DFT results

- LaRh3 (space group R-3m): r²SCAN (remark: without LO-TO splitting) highest optical phonon frequency at Γ 258 1/cm